DFT results

tetragonal TaNi₃, single-crystalline, specularity parameter p = 0, average over crystal orientations
functional: r2SCAN + SOC + a Boltzmann size-effect model
remark: not checked against measurements; its bulk resistivity comes from a calculation that missed its lab check
thin-film resistivity at 295 K and 5 nm thickness: 22.7 micro-ohm cm
thin-film resistivity at 295 K and 10 nm thickness: 16.5 micro-ohm cm
thin-film resistivity at 295 K and 20 nm thickness: 13.1 micro-ohm cm
thin-film resistivity at 295 K and 50 nm thickness: 11.0 micro-ohm cm

Ge2 Ni3 Sr1 (space group P6₃/mmc), (101̄0) single crystal, in-plane transport perpendicular to [1̄21̄0], fully diffuse surface scattering (p = 0)
functional: r2SCAN + a Boltzmann size-effect model
remark: not checked against measurements; its bulk resistivity comes from a calculation that missed its lab check
thin-film resistivity at 295 K and 5 nm thickness: 410 micro-ohm cm
thin-film resistivity at 295 K and 10 nm thickness: 301 micro-ohm cm
thin-film resistivity at 295 K and 20 nm thickness: 243 micro-ohm cm

YNi4Si (space group Cmmm), (110) top surface, current along [001], single crystal with fully diffuse surfaces, with the a axis shorter than b
functional: r2SCAN + a Boltzmann size-effect model
remark: not checked against measurements; its bulk resistivity comes from a calculation that missed its lab check
thin-film resistivity at 295 K and 5 nm thickness: 25.0 micro-ohm cm
thin-film resistivity at 295 K and 10 nm thickness: 20.0 micro-ohm cm
thin-film resistivity at 295 K and 20 nm thickness: 17.3 micro-ohm cm

In1 Pd3 (space group Pm3̄m), (110) single crystal, in-plane transport perpendicular to [001], fully diffuse surface scattering (p = 0)
functional: r2SCAN + a Boltzmann size-effect model
remark: not checked against measurements; its bulk resistivity comes from a calculation that missed its lab check
thin-film resistivity at 295 K and 5 nm thickness: 22.8 micro-ohm cm
thin-film resistivity at 295 K and 10 nm thickness: 16.3 micro-ohm cm
thin-film resistivity at 295 K and 20 nm thickness: 13.0 micro-ohm cm

Ca1 P2 Pd2 (space group I4/mmm), (101) single crystal, in-plane transport perpendicular to [010], fully diffuse surface scattering (p = 0)
functional: r2SCAN + a Boltzmann size-effect model
remark: not checked against measurements; its bulk resistivity comes from a calculation that missed its lab check
thin-film resistivity at 295 K and 5 nm thickness: 23.5 micro-ohm cm
thin-film resistivity at 295 K and 10 nm thickness: 19.0 micro-ohm cm
thin-film resistivity at 295 K and 20 nm thickness: 16.7 micro-ohm cm

δ-Ni2Al3 (space group P-3m1), averaged over orientations, single crystal with fully diffuse surfaces
functional: r2SCAN + a Boltzmann size-effect model
remark: not checked against measurements; its bulk resistivity comes from a calculation that missed its lab check
thin-film resistivity at 295 K and 5 nm thickness: 18.2 micro-ohm cm
thin-film resistivity at 295 K and 10 nm thickness: 12.2 micro-ohm cm
thin-film resistivity at 295 K and 20 nm thickness: 8.83 micro-ohm cm
thin-film resistivity at 295 K and 50 nm thickness: 6.55 micro-ohm cm

Au2 Ga1 Mg1 (space group P6₃/mmc), J ∥ [11̄00] on (112̄0), single crystal, Fuchs-Sondheimer-type diffuse surfaces with p = 0
functional: r2SCAN + a Boltzmann size-effect model
remark: not checked against measurements; its bulk resistivity comes from a calculation that missed its lab check
thin-film resistivity at 295 K and 5 nm thickness: 14.1 micro-ohm cm
thin-film resistivity at 295 K and 10 nm thickness: 11.0 micro-ohm cm
thin-film resistivity at 295 K and 20 nm thickness: 9.04 micro-ohm cm

Cu2 Sb1 (space group P4/nmm), J ∥ [010] on (101), single crystal, Fuchs-Sondheimer-type diffuse surfaces with p = 0
functional: r2SCAN + a Boltzmann size-effect model
remark: not checked against measurements; its bulk resistivity comes from a calculation that missed its lab check
thin-film resistivity at 295 K and 5 nm thickness: 19.2 micro-ohm cm
thin-film resistivity at 295 K and 10 nm thickness: 14.0 micro-ohm cm
thin-film resistivity at 295 K and 20 nm thickness: 11.2 micro-ohm cm

L11 PtCu (space group R-3m), (10-11) top surface, current along [-12-10], single crystal with fully diffuse surfaces
functional: r2SCAN + a Boltzmann size-effect model
remark: not checked against measurements; its bulk resistivity comes from a calculation that missed its lab check
thin-film resistivity at 295 K and 5 nm thickness: 7.77 micro-ohm cm
thin-film resistivity at 295 K and 10 nm thickness: 5.72 micro-ohm cm
thin-film resistivity at 295 K and 20 nm thickness: 4.46 micro-ohm cm

anti-post-perovskite V₃PN, (100) single crystal, in-plane transport perpendicular to [001], fully diffuse surface scattering (p = 0)
functional: r2SCAN + a Boltzmann size-effect model
remark: not checked against measurements; its bulk resistivity comes from a calculation that missed its lab check; the mean free path is too short for Boltzmann transport to be reliable
thin-film resistivity at 295 K and 5 nm thickness: 117 micro-ohm cm
thin-film resistivity at 295 K and 10 nm thickness: 105 micro-ohm cm
thin-film resistivity at 295 K and 20 nm thickness: 99.0 micro-ohm cm

In1 Li2 Pt1 (space group F4̄3m), (110) single crystal, in-plane transport perpendicular to [11̄0], fully diffuse surface scattering (p = 0)
functional: r2SCAN + a Boltzmann size-effect model
remark: not checked against measurements; its bulk resistivity comes from a calculation that missed its lab check
thin-film resistivity at 295 K and 5 nm thickness: 18.1 micro-ohm cm
thin-film resistivity at 295 K and 10 nm thickness: 13.7 micro-ohm cm
thin-film resistivity at 295 K and 20 nm thickness: 11.2 micro-ohm cm

Ge2 Ni2 Y1 (space group I4/mmm), (100) single crystal, in-plane transport perpendicular to [010], fully diffuse surface scattering (p = 0)
functional: r2SCAN + a Boltzmann size-effect model
remark: not checked against measurements; its bulk resistivity comes from a calculation that missed its lab check
thin-film resistivity at 295 K and 5 nm thickness: 21.4 micro-ohm cm
thin-film resistivity at 295 K and 10 nm thickness: 18.4 micro-ohm cm
thin-film resistivity at 295 K and 20 nm thickness: 16.8 micro-ohm cm

cubic Laves phase Al₂Lu (space group Fd3̄m), single-crystalline, specularity parameter p = 0, average over crystal orientations
functional: RPBE + a Boltzmann size-effect model
remark: not checked against measurements; its bulk resistivity comes from a calculation that missed its lab check
thin-film resistivity at 295 K and 5 nm thickness: 37.4 micro-ohm cm
thin-film resistivity at 295 K and 10 nm thickness: 30.2 micro-ohm cm
thin-film resistivity at 295 K and 20 nm thickness: 26.5 micro-ohm cm
thin-film resistivity at 295 K and 50 nm thickness: 24.3 micro-ohm cm

fluorite-type CoSi₂ (space group Fm3̄m), J ∥ [11̄0] on (110), single crystal, Fuchs-Sondheimer-type diffuse surfaces with p = 0
functional: r2SCAN + a Boltzmann size-effect model
remark: not checked against measurements; its bulk resistivity comes from a calculation that missed its lab check
thin-film resistivity at 295 K and 5 nm thickness: 17.5 micro-ohm cm
thin-film resistivity at 295 K and 10 nm thickness: 13.2 micro-ohm cm
thin-film resistivity at 295 K and 20 nm thickness: 10.9 micro-ohm cm

La1 Pd1 (space group Cmcm), J ∥ [100] on (010), single crystal, Fuchs-Sondheimer-type diffuse surfaces with p = 0
functional: r2SCAN + a Boltzmann size-effect model
remark: not checked against measurements; its bulk resistivity comes from a calculation that missed its lab check
thin-film resistivity at 295 K and 5 nm thickness: 31.4 micro-ohm cm
thin-film resistivity at 295 K and 10 nm thickness: 27.4 micro-ohm cm
thin-film resistivity at 295 K and 20 nm thickness: 25.3 micro-ohm cm

Cu1 Ni1 Sb2 (space group P3̄m1), (112̄0) single crystal, in-plane transport perpendicular to [0001], fully diffuse surface scattering (p = 0)
functional: r2SCAN + a Boltzmann size-effect model
remark: not checked against measurements; its bulk resistivity comes from a calculation that missed its lab check
thin-film resistivity at 295 K and 5 nm thickness: 19.6 micro-ohm cm
thin-film resistivity at 295 K and 10 nm thickness: 13.9 micro-ohm cm
thin-film resistivity at 295 K and 20 nm thickness: 10.8 micro-ohm cm

MgIn3 (space group Pm-3m), (001) top surface, current in that plane and perpendicular to [100], single crystal with fully diffuse surfaces
functional: r2SCAN + a Boltzmann size-effect model
remark: not checked against measurements; its bulk resistivity comes from a calculation that missed its lab check
thin-film resistivity at 295 K and 5 nm thickness: 16.4 micro-ohm cm
thin-film resistivity at 295 K and 10 nm thickness: 12.4 micro-ohm cm
thin-film resistivity at 295 K and 20 nm thickness: 10.2 micro-ohm cm

B19 MoRh, (001) single crystal, in-plane transport perpendicular to [010], fully diffuse surface scattering (p = 0)
functional: PBEsol + a Boltzmann size-effect model
remark: not checked against measurements; its bulk resistivity comes from a calculation that missed its lab check; the lattice has imaginary phonons at 295 K in one or more functionals
thin-film resistivity at 295 K and 5 nm thickness: 16.3 micro-ohm cm
thin-film resistivity at 295 K and 10 nm thickness: 14.0 micro-ohm cm
thin-film resistivity at 295 K and 20 nm thickness: 12.7 micro-ohm cm

MnP-type RhSi, (010) single crystal, in-plane transport perpendicular to [100], fully diffuse surface scattering (p = 0)
functional: r2SCAN + a Boltzmann size-effect model
remark: not checked against measurements; its bulk resistivity comes from a calculation that missed its lab check
thin-film resistivity at 295 K and 5 nm thickness: 104 micro-ohm cm
thin-film resistivity at 295 K and 10 nm thickness: 86.0 micro-ohm cm
thin-film resistivity at 295 K and 20 nm thickness: 76.9 micro-ohm cm

ZrNi2Al5 (space group I4/mmm), (100) top surface, current along [010], single crystal with fully diffuse surfaces
functional: r2SCAN + a Boltzmann size-effect model
remark: not checked against measurements; its bulk resistivity comes from a calculation that missed its lab check
thin-film resistivity at 295 K and 5 nm thickness: 23.9 micro-ohm cm
thin-film resistivity at 295 K and 10 nm thickness: 17.5 micro-ohm cm
thin-film resistivity at 295 K and 20 nm thickness: 14.1 micro-ohm cm

Mo1 Pt1 (space group Pmma), (001) single crystal, in-plane transport perpendicular to [010], fully diffuse surface scattering (p = 0)
functional: r2SCAN + a Boltzmann size-effect model
remark: not checked against measurements; its bulk resistivity comes from a calculation that missed its lab check
thin-film resistivity at 295 K and 5 nm thickness: 21.3 micro-ohm cm
thin-film resistivity at 295 K and 10 nm thickness: 18.7 micro-ohm cm
thin-film resistivity at 295 K and 20 nm thickness: 17.3 micro-ohm cm

CaCu5 (space group P6/mmm), (0001) top surface, current along [11-20], single crystal with fully diffuse surfaces
functional: r2SCAN + a Boltzmann size-effect model
remark: not checked against measurements; its bulk resistivity comes from a calculation that missed its lab check
thin-film resistivity at 295 K and 5 nm thickness: 14.6 micro-ohm cm
thin-film resistivity at 295 K and 10 nm thickness: 11.3 micro-ohm cm
thin-film resistivity at 295 K and 20 nm thickness: 9.34 micro-ohm cm

D011 Al₃Ni, (101) single crystal, in-plane transport perpendicular to [010], fully diffuse surface scattering (p = 0)
functional: r2SCAN + a Boltzmann size-effect model
remark: not checked against measurements; its bulk resistivity comes from a calculation that missed its lab check
thin-film resistivity at 295 K and 5 nm thickness: 30.7 micro-ohm cm
thin-film resistivity at 295 K and 10 nm thickness: 23.5 micro-ohm cm
thin-film resistivity at 295 K and 20 nm thickness: 19.2 micro-ohm cm

hexagonal Laves phase LuOs₂, (112̄0) single crystal, in-plane transport perpendicular to [0001], fully diffuse surface scattering (p = 0)
functional: r2SCAN + a Boltzmann size-effect model
remark: not checked against measurements; its bulk resistivity comes from a calculation that missed its lab check; the mean free path is too short for Boltzmann transport to be reliable
thin-film resistivity at 295 K and 5 nm thickness: 133 micro-ohm cm
thin-film resistivity at 295 K and 10 nm thickness: 125 micro-ohm cm
thin-film resistivity at 295 K and 20 nm thickness: 120 micro-ohm cm

Ca1 Ni2 P2 (space group I4/mmm), (001) single crystal, in-plane transport perpendicular to [100], fully diffuse surface scattering (p = 0)
functional: r2SCAN + a Boltzmann size-effect model
remark: not checked against measurements; its bulk resistivity comes from a calculation that missed its lab check
thin-film resistivity at 295 K and 5 nm thickness: 33.1 micro-ohm cm
thin-film resistivity at 295 K and 10 nm thickness: 26.5 micro-ohm cm
thin-film resistivity at 295 K and 20 nm thickness: 22.4 micro-ohm cm

Al2 Pd1 (space group Fm3̄m), single-crystalline, specularity parameter p = 0, average over crystal orientations
functional: PBEsol + a Boltzmann size-effect model
remark: not checked against measurements; its bulk resistivity comes from a calculation that missed its lab check
thin-film resistivity at 295 K and 5 nm thickness: 13.3 micro-ohm cm
thin-film resistivity at 295 K and 10 nm thickness: 9.75 micro-ohm cm
thin-film resistivity at 295 K and 20 nm thickness: 7.83 micro-ohm cm
thin-film resistivity at 295 K and 50 nm thickness: 6.68 micro-ohm cm

B19 AuCd (space group Pmma), J ∥ [001] on (110), single crystal, Fuchs-Sondheimer-type diffuse surfaces with p = 0
functional: r2SCAN + a Boltzmann size-effect model
remark: not checked against measurements; its bulk resistivity comes from a calculation that missed its lab check
thin-film resistivity at 295 K and 5 nm thickness: 18.1 micro-ohm cm
thin-film resistivity at 295 K and 10 nm thickness: 13.3 micro-ohm cm
thin-film resistivity at 295 K and 20 nm thickness: 10.7 micro-ohm cm

h-Al₂Ti, (001)-oriented top face, current lying in the (001) plane and normal to [100], single-crystalline, specularity p = 0, a axis shorter than b
functional: r2SCAN + a Boltzmann size-effect model
remark: not checked against measurements; its bulk resistivity comes from a calculation that missed its lab check
thin-film resistivity at 295 K and 5 nm thickness: 32.2 micro-ohm cm
thin-film resistivity at 295 K and 10 nm thickness: 24.7 micro-ohm cm
thin-film resistivity at 295 K and 20 nm thickness: 20.6 micro-ohm cm

Ag2ScAl (space group Fm-3m), (110) top surface, current along [1-10], single crystal with fully diffuse surfaces
functional: r2SCAN + a Boltzmann size-effect model
remark: not checked against measurements; its bulk resistivity comes from a calculation that missed its lab check
thin-film resistivity at 295 K and 5 nm thickness: 34.4 micro-ohm cm
thin-film resistivity at 295 K and 10 nm thickness: 26.2 micro-ohm cm
thin-film resistivity at 295 K and 20 nm thickness: 21.6 micro-ohm cm

Ca2 Mg1 Pd2 (space group Immm), J ∥ [111̄] on (101), single crystal, Fuchs-Sondheimer-type diffuse surfaces with p = 0
functional: r2SCAN + a Boltzmann size-effect model
remark: not checked against measurements; its bulk resistivity comes from a calculation that missed its lab check
thin-film resistivity at 295 K and 5 nm thickness: 24.2 micro-ohm cm
thin-film resistivity at 295 K and 10 nm thickness: 16.5 micro-ohm cm
thin-film resistivity at 295 K and 20 nm thickness: 12.2 micro-ohm cm

NbPd2 (space group Immm), (111) top surface, current along [1-10], single crystal with fully diffuse surfaces
functional: r2SCAN + a Boltzmann size-effect model
remark: not checked against measurements; its bulk resistivity comes from a calculation that missed its lab check
thin-film resistivity at 295 K and 5 nm thickness: 18.3 micro-ohm cm
thin-film resistivity at 295 K and 10 nm thickness: 14.4 micro-ohm cm
thin-film resistivity at 295 K and 20 nm thickness: 12.3 micro-ohm cm

LaCu2 (space group P6/mmm), averaged over orientations, single crystal with fully diffuse surfaces
functional: PBEsol + a Boltzmann size-effect model
remark: not checked against measurements; its bulk resistivity comes from a calculation that missed its lab check
thin-film resistivity at 295 K and 5 nm thickness: 30.1 micro-ohm cm
thin-film resistivity at 295 K and 10 nm thickness: 24.2 micro-ohm cm
thin-film resistivity at 295 K and 20 nm thickness: 21.2 micro-ohm cm
thin-film resistivity at 295 K and 50 nm thickness: 19.6 micro-ohm cm